GaN, substitutional Mg on the Ga site, charge -1, atom: N with 3 Ga at 1.91 Å and 1 Mg at 2.03 Å, 2.0 Å from the defect by PBEsol ΔSCF on r2SCAN geometries (remark: such values missed their lab check) → N 1s core-level shift relative to the perfect crystal -1.01 eV
YRh3Si2 (Imma), r2SCAN structure, axes c < a < b by PBEsol + Boltzmann transport with a constant relaxation time (remark: the same calculation in r2SCAN missed its lab check on Hall coefficients for a constant mean free path; a component's sign depends on the scattering that is assumed; so anisotropic that a polycrystal's value can lie far from the mean) → ordinary R_H (B ∥ a, B → 0, 295 K) 11.1 ×10⁻¹⁰ m³/C, low-field ordinary Hall constant at 295 K for a field applied along the b direction (positive if hole-like) 23.9 ×10⁻¹⁰ m³/C, normal Hall coefficient at 295 K in a weak magnetic field parallel to c (negative for n-type conduction) 29.8 ×10⁻¹⁰ m³/C, ordinary R_H at 295 K (low-field limit, directional average, negative if electron-like) 21.6 ×10⁻¹⁰ m³/C
C (Fd-3m), substitutional Pd, charge +2, no free-carrier scattering, 1e20 defects/cm³ by r2SCAN + T-matrix and Boltzmann transport (remark: this method missed its lab check on dopants that give free carriers) → average defect scattering rate of 4 THz phonons from the force-constant difference alone 0.23 ns⁻¹, average defect scattering rate of 6 THz phonons from the force-constant difference alone 1.3 ns⁻¹, average defect scattering rate of 8 THz phonons from the force-constant difference alone 5.0 ns⁻¹, average defect scattering rate of 12 THz phonons from the force-constant difference alone 120 ns⁻¹, average defect scattering rate of 16 THz phonons from the force-constant difference alone 130 ns⁻¹, average defect scattering rate of 24 THz phonons from the force-constant difference alone 100 ns⁻¹
tetragonal (P42/nmc) Hf0.5Zr0.5O2 with uncompensated vacancies on 3.12% of the O sites, clamped to the polar phase's (111) plane at -2% biaxial strain, in its own lowest orientation, one quasi-random Hf16Zr16O62 cell by r²SCAN (remark: not checked against measurements; the tetragonal cell is distorted, and is tetragonal only on average) → pseudocubic short-axis length 5.112 angstrom, intermediate axis length of the pseudocubic unit cell 5.114 angstrom, longest pseudocubic lattice parameter 5.276 angstrom
rock salt ZnO with Cd on 41.7% of the cation sites, stress-free, one quasi-random Zn28Cd20O48 cell by LDA (remark: the same calculation in r2SCAN+rVV10 missed its lab check) → energy difference from the wurtzite phase, E − E_wurtzite 122.1 meV per formula unit
one Ti atom on a free-standing trigonal-prismatic (1H) WS2 monolayer missing one S atom from its upper face by rev-vdW-DF2 on r2SCAN+rVV10 geometries (remark: the same calculation in r2SCAN+rVV10 missed its lab check) → E_b at the lowest-energy site, relative to the free atom (positive = bound) 5.21 eV, penetration transition-state energy vs. free atom -0.51 eV, ΔE at the most stable site, relative to an adatom on the defect-free sheet -3.04 eV, energy relative to an adatom on the pristine sheet at the transition state for passing through 1.65 eV
complexation reaction [Ag(H2O)4]⁺ + I⁻ → [AgI(H2O)] + 3 H2O in water by PBE0-D3(BJ)/SMD//B3LYP-D4 with 12 explicit outer waters (remark: the same calculation in ωB97M-V/SMD missed its lab check; the method's mean absolute error on like measurements is 2.2 log units) → log K for binding at 25 °C 6.4
TiO2 in the rutile structure with Ti partially replaced by Be and Ta (1 and 2, respectively, in 8 formula units), lowest arrangement found, stress-free, space group Cm, the ideal rutile cell's axes a ≤ b by LDA (remark: not checked against measurements; the rutile cell is partly reconstructed; the cell is polar, so this may be a frozen ferroelectric's response; undoped rutile TiO2 comes out much too soft; includes local shifts around the defects) → ionic contribution to the polarization based on formal charges 22.1 μC cm⁻²
a-Si3N4 with an areal density of 4.3 per nm² for NH2 and 4.3 per nm² for NH, reaction Ru(dmbd)(CO)3 → Ru(dmbd)(CO)2* + CO (Ru(dmbd)(CO)3 = tricarbonyl(2,3-dimethylbutadiene)ruthenium) at a full inhibitor layer of acetic acid (bound by AcOH + NH2* → C2H3O2* + NH3; 4.3 per nm²), less one molecule per cell,, 1.16 nm² cell by HSE06-D3(BJ)//r2SCAN+rVV10 (remark: not checked against measurements; its edge-sharing tetrahedra may be unusually reactive; one patch of a glass that a learned potential made; the separated products may be too high; the slab has a lower form) → overall reaction energy, separated reactants to separated products 0.66 eV
LaF3(0001) surface, reaction LaBr2* + F* + SiBr4(g) → LaBr3* + SiFBr3(g) at a top La atom (originally bonded to 9 F), 1.33 nm² cell by rev-vdW-DF2//r2SCAN+rVV10 (remark: not checked against measurements) → ligand-uptake reaction energy -0.57 eV
a-HfO2 slab with 6.7 surface OH per nm², methoxo(methyl)bis(methylcyclopentadienyl)hafnium adsorbed on a full inhibitor layer of acetic acid (bound by AcOH + OH* → C2H3O2* + H2O; 6.7 per nm²), 1.19 nm² cell by rev-vdW-DF2//r2SCAN+rVV10 (remark: not checked against measurements; one patch of a glass that a learned potential made) → adsorption energy of the intact molecule, negative when bound -0.78 eV
Cl-covered α-cristobalite SiO2(101) (Cl coverage 4.9 nm⁻²), reaction SiMe3(NMe2) → SiMe3* + NMe2* (opening one of the surface's Si-O bonds; SiMe3(NMe2) = (dimethylamino)trimethylsilane), 1.63 nm² cell by optB88-vdW//r2SCAN+rVV10 (remark: r2SCAN+rVV10 missed its lab check on barriers) → activation energy from the adsorbed state 2.79 eV, E_TS relative to the separated reactants 2.21 eV
Cu2Al3 (P-3m1), Cu vacancy by LAK + defect scattering theory (remark: not checked against measurements) → direction-averaged residual resistivity per atomic percent in the dilute limit 3.95 μΩ cm per at.%
amorphous In-Ga-Zn oxide (In:Ga:Zn = 4:2:3), In atom (bonded to 5 O; 3.12 Å from the defect) at interstitial H (charge -1; as H on metal; nearest metals Zn at 1.7 Å, In at 2.0 Å, Ga at 2.5 Å, Zn at 3.0 Å and In at 3.1 Å) by r²SCAN (remark: not checked against measurements; a learned potential made the glass; usually not the lowest form at this charge; includes a lasting rearrangement of the glass; without the cell's charged background, about 0.2 eV higher per unit of positive charge; with the core hole its sign may differ) → In 1s binding energy shift in the initial-state approximation, relative to the In mean in the pristine film -0.01 eV, In 1s binding energy shift in the initial-state approximation, relative to the same atom without the defect -0.14 eV
rutile SnO2 (P42/mnm), substitutional F on the O site complexed with an O vacancy, in its lowest form at each charge by HSE (remark: the pair may not be bound; its two charges lie on unlike sites or axes; not checked against measurements) → defect level E(+3/+1) − E_v, hydrostatic strain with ΔV/V₀ = -1.5% 1.966 eV, defect level E(+3/+1) − E_v, hydrostatic strain with ΔV/V₀ = +1.5% 1.958 eV, CTL (+3/+1) referenced to the valence band edge, -2% in-plane biaxial strain on (001) 2.119 eV, CTL (+3/+1) referenced to the valence band edge, +2% in-plane biaxial strain on (001) 1.811 eV, defect level E(+3/+1) − E_v in the most stable orientation, uniaxially stressed along [100] to -1% strain 1.983 eV, defect level E(+3/+1) − E_v in the most stable orientation, uniaxially stressed along [100] to +1% strain 1.949 eV
amorphous Al2O3 with 7.2 F per nm², surface Al atom (bonded to F and 4 O, and to F of the adsorbate; 3.3 Å below the adsorbate-free surface's top heavy atom) beside intact adsorbed BF3, coverage 0.90 per nm² by r2SCAN on r2SCAN+rVV10 geometries (remark: one small patch, and a learned potential made the glass; the surface is metastable, as it has a lower form; a bond of the surface opens) → initial-state Bader charge of Al (no core hole) 2.53 e, Bader charge on core-ionised Al, counting the hole's positive charge 3.02 e
reaction Co(acac)3* → Co(CH3C(O)CHC(CH2)O)(acac)2* + H* on Al/Co-terminated CoAl(110), acac: acetylacetonate by harmonic transition-state theory on RPBE//rev-vdW-DF2 → log10 of the probability of reaction per surface impingement from the gas at 300 °C -24.1
gas-phase dissociative electron attachment e⁻ + SnH2(OMe)2 → SnH2(OMe) + OCH3⁻ by ωB97M-V//ωB97X-D3(BJ) (remark: not checked against measurements) → thermochemical threshold E_th(0 K) 1.83 eV
Sb substituting for one Co atom at a depth of 0.7 Å in Si-terminated CoSi2(111), Sb relaxes off the site by rev-vdW-DF2 (remark: this method missed its lab check on pure metals; the thin clean slab is slightly more stable with its upper planes slid; reference state: metastable, as a structure with a displaced host atom lies lower) → ΔE_seg (this site minus the equivalent site at 3.8 Å depth) -2.66 eV
perovskite SrTiO3 with 1 Ca substituting for Ti and 1 O vacancy per 4 formula units, lowest arrangement found, stress-free, space group Cm, pseudocubic axes a ≤ b ≤ c by GGA-PBEsol (remark: not checked against measurements; the perovskite cell is partly reconstructed; an anion lies between two sites, so this means little; omits the quantum motion that keeps real SrTiO3 non-polar; includes local shifts around the defects) → average polar shift of Ti in the a direction 0.177 angstrom, average Ti polar off-centering along b 0.022 angstrom, polar displacement parallel to c averaged over titanium sites 0.191 angstrom
bare TiN(100) slab, reaction MoF6 → MoF5* + F* at a full inhibitor layer of aniline (bound by aniline → C6H6N* + ½ H2; 4.5 per nm²), 1.78 nm² cell by r2SCAN+rVV10 → Mo–F distance between the reacting atoms in the transition state 2.59 angstrom, F–Ti distance between the reacting atoms in the transition state 1.85 angstrom
bare Co(0001), ordered monolayer of the carboxylic acid C3H6O2 (R-COOH → RCOO* + ½ H2, R = ethyl), 3.81 molecules per nm², 1 per cell by r2SCAN+rVV10 on rev-vdW-DF2 geometries (remark: this kind of calculation missed its lab check; such changes were mostly too negative) → work function change upon coating -1.50 eV
amorphous-phase InGaZnO4, O atom (bonded to 2 In, 1 Ga and 1 Zn at 2.03 to 2.24 Å), defect-free, quenched sample 6 by HSE06 on r2SCAN geometries (remark: such values missed their lab check; a learned potential made the glass) → NQCC C_Q for ¹⁷O 4.41 MHz
amorphous 3:1:2 indium-gallium-zinc oxide, O atom (bonded to 3 In and 1 Zn; 3.88 Å from the defect) at an O vacancy holding two H (charge +2; as one H on metal and a hydroxyl; the missing O was bonded to 2 In and 1 Ga; nearest metals Ga at 1.8 Å, In at 2.2 Å, In at 2.4 Å, Ga at 3.4 Å and Zn at 3.5 Å) by HSE06 on r2SCAN geometries (remark: such values missed their lab check; a learned potential made the glass) → NQCC C_Q for ¹⁷O -2.62 MHz
Si(100)-(2×1) surface with every surface dimer terminated by one H per atom, etch step H(g) → H (on the site's own Si), with the surface's Ge-Si parted (the first reaction of H• near the Si-Si dimer bond of (*Ge)(*Si)(*SiH)SiH; Ge in place of one of the site's Si neighbours), 1.18 nm² cell by HSE06-D3(BJ)//r2SCAN+rVV10 with a CCSD(T) cluster correction (remark: not checked against measurements) → reaction energy relative to the separated reactants -1.04 eV
ordered Hf0.5Zr0.5O2 (Pc), Zr vacancy, polar orthorhombic phase, Hf and Zr in alternate (001) planes, charge -1, spin 1/2, about C1 symmetry, nucleus: Hf with 7 O at 2.05 to 2.32 Å, 4.18 Å from the atom with the most spin by HSE (remark: the state is in doubt) → integrated spin magnetization in the atom's Voronoi volume 0.000 electrons
organosilicate glass (SiCOH) with CH2 as a quarter of its bridges (modelled as Si32C16O48H32), one NH3 molecule, at one cell's lowest site, centred 2.43 Å from the nearest atom of the undisturbed glass, closest contact H to O 2.31 Å, at rest by r2SCAN+rVV10 (remark: the glass is a bond-switching model) → highest harmonic frequency from the guest-only partial Hessian 3550 cm-1, 2nd highest harmonic vibrational wavenumber of the guest in the rigid glass 3540 cm-1, 3rd largest harmonic wavenumber of the guest species with the host immobilized 3430 cm-1, ω_harm of the guest (4th highest mode, fixed host) 1650 cm-1, ω_harm of the guest (5th highest mode, fixed host) 1650 cm-1, ω_harm of the guest (6th highest mode, fixed host) 1090 cm-1
gas-phase dissociative ionization e⁻ + GeMe3(SiMe3) → GeMe3 + SiMe3⁺ + 2 e⁻ by B2GP-PLYP-D3(BJ)//ωB97X-D3(BJ) (remark: not checked against measurements) → thermochemical threshold E_th(0 K) 9.44 eV
breaking of the Si-Si bond by HF in aqueous solution (SiGeSn modeled as the cluster Si(SiH3)(SnH3)(OH)-SiH3), 3 further explicit waters, etchant at 1 mol/L, associative path by ωB97M-V/SMD//B3LYP-D4 (remark: this method missed its lab check; a structure keeps a stray imaginary mode) → maximum Gibbs energy rise from the reactants or any minimum to a later transition state at 25 °C 94.1 kJ mol⁻¹, log10 k (Eyring, per bond, k in s⁻¹, 25 °C, 1 M etchant) -3.7, Eyring log(k_2/M⁻¹ s⁻¹) per bond at 25 °C and infinite dilution -3.7
two-atom system of uncharged Sb and La in free space, lowest electronic state found, the interaction energy over the bare nuclei's repulsion by scalar-relativistic r2SCAN (remark: not checked against measurements; r2SCAN's free La atom has a configuration that isn't the lowest in CCSD(T)) → screening function of the repulsive pair potential at 2 Å 0.000262, screening function of the repulsive pair potential at 2.2 Å 2.42e-05, screening function of the repulsive pair potential at 2.4 Å -0.000113, screening function of the repulsive pair potential at 2.6 Å -0.000176
amorphous InZnO_x (In/Zn = 2/1), In atom (bonded to 6 O; 2.82 Å from the defect) at interstitial H (charge -1; as a hydroxyl; nearest metals Zn at 2.6 Å, In at 2.7 Å, In at 2.8 Å, Zn at 2.9 Å and In at 3.1 Å) by LAK on r2SCAN geometries (remark: such values missed their lab check, which had only other elements; a learned potential made the glass; it may ionize in a larger cell; metals trap two of the electrons, and in HSE06 such forms are almost never as stable as charge +1; the sign means little, as η is near 1) → indium-115 quadrupolar coupling C_Q 183 MHz
adsorbate-free Mo (110) facet, F atom (in F3W; bonded to W) of the adsorbed product of the step WF4* → WF3* + F* (earlier: WF6 dissociates at its bond to F, then the fragment gives F to the face), coverage 0.89 per nm² by r2SCAN on r2SCAN+rVV10 geometries (remark: the product may have lower forms) → initial-state Bader charge of F (no core hole) -0.65 e, Bader charge on core-ionised F, counting the hole's positive charge 0.01 e, Bader electrons gained by the adsorbate upon core-hole creation (overestimates the charge transfer) 0.92